Simulation summary

When SnGe2Se3 in P3m1 is calculated with r2SCAN+rVV10 and r2SCAN, the electron Frohlich coupling is 0.324, the electron polaron binding is 6.4 meV, the electron polaron mass is 0.25 m_e and the mean longitudinal polar phonon is 20 meV.